Simulation summary

We ran rev-vdW-DF2 on NiF2* dissociation to NiF* + F* on the NiSi(111) surface exposing both Ni and Si (remark: the saddle has no imaginary mode on a rigid slab; the surface itself rearranges; the barrier may be too low, as DFT didn't follow the whole path) and found that its d(Ni–F) at the transition state for the bond being cleaved is 2.46 Å, its net adsorbate charge at the transition state from Bader analysis is -1.91 e and its ZPE correction to E_a,fwd is -0.01 eV.